Simulation summary

Within r2SCAN, rock-salt LaP in Fm-3m (+1.5% biaxial strain in the (001) plane) (remark: doubtful) is found to have a mean density of states in a window of roughly ±0.2 eV centred on EF of 0.057 states/eV per atom.
Within LDA, Pt4SiGe5 in Imm2 (keeping the Sn4SiGe5 lattice) (remark: doubtful: a control may not isolate what it is meant to, or may not be quite as described) is found to have a mean density of states in a window of roughly ±0.2 eV centred on EF of 0.574 states/eV per atom.
In experiments on MnZn3 (α), the ordered moment is 2.5 μB (for Mn, neutron diffraction). Within PBEsol, MnZn3 in P63/mmc is found to have a mean density of states in a window of roughly ±0.2 eV centred on EF of 0.423 states/eV per atom, a spin polarization P close to the Fermi level of -17.89 % and a maximum spin magnetic moment on a single atom of 2.896 Bohr magnetons.
Within PBE, FeMnB8 in P2/m is found to have a mean density of states in a window of roughly ±0.2 eV centred on EF of 0.186 states/eV per atom, a spin polarization P close to the Fermi level of -11.09 % and a maximum spin magnetic moment on a single atom of 0.532 Bohr magnetons.
Within r2SCAN+D3(BJ), NbAlAs2Cl2 in P2/m is found to have a mean density of states in a window of roughly ±0.2 eV centred on EF of 0.364 states/eV per atom.
Within LDA (VWN), Mo2GeSi3 in Amm2 (remark: doubtful) is found to have a mean density of states in a window of roughly ±0.2 eV centred on EF of 0.102 states/eV per atom.
Hf2ZrC2N in P3m1 was studied in PBEsol, where its mean density of states in a window of roughly ±0.2 eV centred on EF equals 0.168 states/eV per atom, its polarization-averaged intraband plasma energy equals 5.366 eV, its in-plane Drude plasma frequency equals 5.759 eV, its ħω_p,c equals 4.479 eV, its directionally averaged resistivity–mean free path product equals 15.36 10⁻¹⁶ Ω m² and its resistivity–mean free path product in the basal plane equals 13.34 10⁻¹⁶ Ω m².
A 2D sheet of Ge2S2TeSe (biaxial in-plane strain ε = -1.6%) was studied in revPBE, where its mean density of states in a window of roughly ±0.2 eV centred on EF equals 0.318 states/eV per atom.
Within PBEsol, WZrS2 in Pmm2 is found to have a mean density of states in a window of roughly ±0.2 eV centred on EF of 0.548 states/eV per atom and a Fermi-surface average of vF of 4.643 10⁵ m/s.
L12 Cu3Au in Pm-3m (ε_biax = +1.6% in the (001) plane) was studied in r2SCAN, where its mean density of states in a window of roughly ±0.2 eV centred on EF equals 0.272 states/eV per atom, its elastic strain energy equals 2.300 meV per atom and its half-trace of the in-plane stress tensor (compression negative) equals 1.987 GPa.
GaInPSb in P3m1 (ε_biax = -1% in the (0001) plane) was studied in PBEsol, where its mean density of states in a window of roughly ±0.2 eV centred on EF equals 0.188 states/eV per atom, its Fermi-surface average of vF equals 3.533 10⁵ m/s, its elastic strain energy equals 1.709 meV per atom and its half-trace of the in-plane stress tensor (compression negative) equals -0.987 GPa.
SrZrFe4 in F-43m (spins ferromagnetic) was studied in TPSS, where its mean density of states in a window of roughly ±0.2 eV centred on EF equals 1.115 states/eV per atom, its spin polarization P close to the Fermi level equals -52.46 % and its maximum spin magnetic moment on a single atom equals 2.213 Bohr magnetons.
AlB3N3As in P3m1 (at 4 GPa) was studied in r2SCAN+rVV10, where its mean density of states in a window of roughly ±0.2 eV centred on EF equals 0.197 states/eV per atom.
Sr2TiNbO6 in P4/mmm (-0.8% biaxial strain in the (100) plane) was studied in PBE, where its mean density of states in a window of roughly ±0.2 eV centred on EF equals 0.201 states/eV per atom, its elastic strain energy equals 1.926 meV per atom and its half-trace of the in-plane stress tensor (compression negative) equals -3.082 GPa.
Within PBE, dyscrasite (Ag3Sb) in Pmm2 (ε_biax = +1% in the (100) plane) is found to have a mean density of states in a window of roughly ±0.2 eV centred on EF of 0.310 states/eV per atom and a half-trace of the in-plane stress tensor (compression negative) of 0.958 GPa.
Within PBE, NbTa2TiN4 in R3m is found to have a mean density of states in a window of roughly ±0.2 eV centred on EF of 0.442 states/eV per atom.